DFT results

HSE06 on r2SCAN geometries predicts that a Zn atom (bonded to 4 O at 1.92 to 2.00 Å) in amorphous mixed oxide of indium, gallium and zinc in the atomic proportions 5:1:3 (pristine structure from quench run 2) (remark: such values missed their lab check; a learned potential made the glass; the sign means little, as η is near 1) has a ⁶⁷Zn C_Q of 19.3 MHz.
HSE06 on r2SCAN geometries gives a Zn atom (bonded to 4 O; 2.90 Å from the defect) at interstitial H (charge +1; as a hydroxyl; nearest metals Ga at 2.6 Å, In at 2.6 Å, Zn at 2.6 Å, Zn at 2.9 Å and Ga at 3.2 Å) in a-InGaZnO₄ (remark: such values missed their lab check; a learned potential made the glass; includes a lasting rearrangement of the glass) a ⁶⁷Zn C_Q of 26.0 MHz.
r²SCAN gives a Zn atom (bonded to 4 O; 3.64 Å from the defect) at an O vacancy holding one H (charge -1; as H on metal; the missing O was bonded to 1 Ga and 3 Zn; nearest metals Ga at 1.7 Å, Zn at 2.0 Å, Zn at 2.5 Å, Zn at 2.6 Å and Zn at 3.3 Å) in amorphous mixed oxide of indium, gallium and zinc in the atomic proportions 1:1:4 (remark: such values missed their lab check; a learned potential made the glass; it may ionize in a larger cell; metals trap two of the electrons, and in HSE06 such forms are almost never as stable as charge +1; includes a lasting rearrangement of the glass; the sign means little, as η is near 1) a ⁶⁷Zn C_Q of 11.7 MHz and a quadrupole asymmetry parameter η of 0.91.
r²SCAN predicts that a Zn atom (bonded to 4 O; 3.91 Å from the defect) at an O vacancy (charge 0; the missing O was bonded to 1 In and 3 Zn; nearest metals Zn at 1.5 Å, Zn at 1.6 Å, In at 2.0 Å, Zn at 3.1 Å and Ga at 3.6 Å) in amorphous mixed oxide of indium, gallium and zinc in the atomic proportions 2:1:2 (remark: such values missed their lab check; a learned potential made the glass) has a ⁶⁷Zn C_Q of 19.4 MHz and a quadrupole asymmetry parameter η of 0.24.
r2SCAN with semicore states gives a Zn atom (bonded to 4 O at 1.92 to 1.99 Å) in a-In-Zn-O (cation ratio In:Zn = 1:3) (pristine structure from quench run 1) (remark: such values missed their lab check; a learned potential made the glass) a ⁶⁷Zn C_Q of 20.6 MHz.
r2SCAN with semicore states gives a Zn atom (bonded to 4 O at 1.90 to 2.09 Å) in a-In-Zn-O (cation ratio In:Zn = 1:1) (pristine structure from quench run 1) (remark: such values missed their lab check; a learned potential made the glass; the sign means little, as η is near 1) a ⁶⁷Zn C_Q of -31.5 MHz.
HSE06 on r2SCAN geometries gives a Zn atom (bonded to 4 O at 1.94 to 2.02 Å) (the 3rd highest in coupling of 3 such) in a-Ga-Zn-O (cation ratio Ga:Zn = 1:2) (pristine structure from quench run 2) (remark: such values missed their lab check; a learned potential made the glass) a ⁶⁷Zn C_Q of -19.3 MHz.
HSE06 on r2SCAN geometries predicts that a Zn atom (bonded to 4 O; 3.19 Å from the defect) at interstitial H (charge -1; as H on metal; nearest metals Ga at 1.6 Å, Ga at 2.4 Å, In at 2.4 Å, Zn at 2.5 Å and Zn at 3.2 Å) in amorphous mixed oxide of indium, gallium and zinc in the atomic proportions 1:1:2 (remark: such values missed their lab check; a learned potential made the glass; usually not the lowest form at this charge) has a ⁶⁷Zn C_Q of 21.8 MHz.
LAK on r2SCAN geometries predicts that a Zn atom (bonded to 4 O; to 5 O without the defect; 3.70 Å from the defect) at an O vacancy holding one H (charge -1; as H on metal; the missing O was bonded to 3 In and 1 Zn; nearest metals In at 1.7 Å, In at 2.1 Å, In at 2.5 Å, In at 2.7 Å and Zn at 3.7 Å) in amorphous In-Ga-Zn oxide (In:Ga:Zn = 3:1:2) (remark: such values missed their lab check; a learned potential made the glass; it may ionize in a larger cell; metals trap two of the electrons, and in HSE06 such forms are almost never as stable as charge +1) has a ⁶⁷Zn C_Q of -16.3 MHz.
r²SCAN predicts that a Zn atom (bonded to 4 O; 3.22 Å from the defect) at interstitial H (charge -1; as a hydroxyl; nearest metals Ga at 2.3 Å, In at 2.5 Å, In at 2.7 Å, In at 2.9 Å and Zn at 3.2 Å) in amorphous mixed oxide of indium, gallium and zinc in the atomic proportions 2:2:1 (remark: such values missed their lab check; a learned potential made the glass; metals trap two of the electrons, and in HSE06 such forms are almost never as stable as charge +1) has a ⁶⁷Zn C_Q of 25.0 MHz and a quadrupole asymmetry parameter η of 0.62.
LAK on r2SCAN geometries gives a Zn atom (bonded to 4 O; 3.99 Å from the defect) at an O vacancy (charge +2; the missing O was bonded to 4 Zn; nearest metals Zn at 2.1 Å, Zn at 2.5 Å, Zn at 2.6 Å, Zn at 2.7 Å and Zn at 3.7 Å) in amorphous In-Zn oxide (In:Zn = 1:5) (remark: such values missed their lab check; a learned potential made the glass; includes a lasting rearrangement of the glass) a ⁶⁷Zn C_Q of -25.1 MHz.
r²SCAN predicts that a Zn atom (bonded to 4 O; 2.24 Å from the defect) at interstitial H (charge +1; as a hydroxyl; nearest metals Zn at 2.2 Å, Zn at 2.4 Å, Ga at 2.4 Å, Zn at 2.5 Å and Zn at 2.5 Å) in amorphous mixed oxide of indium, gallium and zinc in the atomic proportions 1:3:2 (remark: such values missed their lab check; a learned potential made the glass) has a ⁶⁷Zn C_Q of 36.1 MHz and a quadrupole asymmetry parameter η of 0.30.
LAK on r2SCAN geometries predicts that a Zn atom (neighbours O at 1.90, 1.93 and 1.93 Å; H at 1.71 Å; nearest metal In at 2.95 Å; 1.71 Å from the defect) at an O vacancy holding one H (charge -1; as H on metal; the missing O was bonded to 2 In and 2 Zn; nearest metals Zn at 1.9 Å, In at 2.1 Å, In at 2.1 Å, Zn at 2.5 Å and In at 3.2 Å) in amorphous mixed oxide of indium, gallium and zinc in the atomic proportions 5:1:6 (remark: such values missed their lab check; a learned potential made the glass; it may ionize in a larger cell; metals trap two of the electrons, and in HSE06 such forms are almost never as stable as charge +1) has a ⁶⁷Zn C_Q of 19.5 MHz and a quadrupole asymmetry parameter η of 0.71.